Computed values

intermetallic Pt₂Sn₃ (space group #194), point defect Ag_Pt, 8.33% Ag by r²SCAN → cell parameter a 4.390 angstrom, c-axis lattice parameter 13.07 angstrom, average of the 8 shortest interatomic distances from the doping site 2.859 angstrom, change in average atomic volume 1.066 %
VFe2Pb3 (space group Cmmm) by PBEsol → average volume per atom 19.6 Å^3/atom
LiNa2F4 (space group Fd-3m) by r2SCAN+D3(BJ) → density of states N(E) averaged over approximately EF ± 0.4 eV 1.780 states/eV per atom
Zr2Pt2GeSi (space group R3m) by MACE-MPA-0 (machine-learned potential) → average volume per atom 19.5 Å^3/atom